RPBE//rev-vdW-DF2 predicts that CH2C(ads) on (Al,Rh)-terminated RhAl(110) with AlCl(ads) already present at 4.9 nm⁻² (surface cell area 1.01 nm²) (remark: the same calculation in rev-vdW-DF2 missed its lab check on clean surfaces) has a ΔE_form (ref. CH4(g) and H2(g)) of 3.72 eV and a ΔE_ads relative to the clean surface (positive = weaker adsorption) of 0.36 eV.

DD-PBE0 gives a-InGaZnO (In:Ga:Zn = 1:2:1) with one O atom replaced by F (mean over sites, EF = Ec, versus ½F2 and ½O2) (remark: a learned potential made the glass; not checked against measurements) a formation energy in charge state +1 of -0.38 eV.

RPBE//rev-vdW-DF2 predicts that CH3N on the Al-terminated (110) surface of D0₂₃ ZrAl3 (remark: the same calculation in rev-vdW-DF2 missed its lab check) has an E_form (ref. CH4(g), NH3(g), H2(g)) of 0.68 eV.

r2SCAN+rVV10//rev-vdW-DF2 gives atomic Si adsorbed on Si-terminated MnP-type RhSi(011) (axes b < a < c) precovered with 13.9 F per nm² (1.58 nm² cell) (remark: the same calculation in rev-vdW-DF2 missed its lab check on clean surfaces; the surface itself rearranges; the layer rearranges into a lower form than its reference; the layer has a lower arrangement that the search missed; the search may have missed a lower arrangement of the layer; may include a further rebuilding of the surface; the layer is metastable) a ΔE_form (ref. SiH4(g) and H2(g)) of -0.22 eV and a ΔE_ads relative to the clean surface (positive = weaker adsorption) of 0.24 eV.

optB88-vdW//rev-vdW-DF2 gives CH2CH2OH adsorbed on Ru(0001) precovered with 1,5-cyclooctadiene at 1.3 molecules per nm² (1.59 nm² cell, cod: 1,5-cyclooctadiene) (remark: the same calculation in rev-vdW-DF2 missed its lab check on clean surfaces) an E_form (ref. CH4(g), H2O(g), H2(g)) of 1.42 eV.

RPBE//rev-vdW-DF2 gives SiH2Cl adsorbed on Ru/Si-terminated CsCl-type RuSi(110) precovered with 6.2 CO per nm² (surface cell area 0.97 nm²) (remark: the same calculation in rev-vdW-DF2 missed its lab check on clean surfaces) an E_form (ref. SiH4(g), HCl(g), H2(g)) of -0.82 eV and a ΔE_ads relative to the clean surface (positive = weaker adsorption) of 0.69 eV.

optB88-vdW//rev-vdW-DF2 predicts that the AlCl2 adsorbate on Rh(100) (remark: the same calculation in rev-vdW-DF2 missed its lab check; some starts fell apart, so it may be short-lived) has a formation energy relative to Al(s), HCl(g) and H2(g) of -4.50 eV.

RPBE//rev-vdW-DF2 gives Ti(CH3NCH2)(N(CH3)2)2Cp adsorbed on Si/Ti-terminated C54-TiSi2(131) (axes a < b < c) (remark: the same calculation in rev-vdW-DF2 missed its lab check; a bond is so stretched that an adsorbate may be little more than its pieces) an E_form using solid Ti and CH4, NH3 and H2 gases as references of 12.36 eV.

RPBE//rev-vdW-DF2 predicts that CH3N(C)CHCH(O)N(CH2)CH3 adsorbed on Co(0001) (remark: the same calculation in rev-vdW-DF2 missed its lab check) has a formation energy w.r.t. CH4(g) + NH3(g) + H2O(g) + H2(g) of 10.86 eV.

HISS predicts that Zr replacing Si near the interface of (100)-oriented orthorhombic Hf0.5Zr0.5O2 on amorphous SiO2 (5.9 Å into the amorphous SiO2 from interface 1, at a site bonded to 4 O, Fermi level at the VBM of orthorhombic Hf0.5Zr0.5O2, against hcp Zr and Si) (remark: one site in one model; a hybrid's energy for a metal is a doubtful reference; not checked against measurements) has a defect formation energy in charge state 0 of -1.59 eV.

rev-vdW-DF2 predicts that CH2CH2I on Ir(111) with 2.9 preadsorbed PF3 per nm² (surface cell area 1.03 nm²) (remark: this method missed its lab check on clean surfaces) has an E_form (ref. CH4(g), HI(g), H2(g)) of 0.54 eV and a ΔE_ads relative to the clean surface (positive = weaker adsorption) of 0.13 eV.

HSE06 hybrid DFT predicts that an In vacancy near the interface of Al2O3 on cation-terminated In0.5Ga0.5As(001) (9.3 Å into the In0.5Ga0.5As from interface 2, the lower cation-terminated (001) face of In0.5Ga0.5As against Al2O3, at a site bonded to 4 As, Fermi level at the VBM of In0.5Ga0.5As, against tetragonal In) (remark: one site in one model; the defect moves or rebonds away from this site; not converged with the cell's size; a hybrid's energy for a metal is a doubtful reference; not checked against measurements) has a defect formation energy in charge state 0 of 3.64 eV.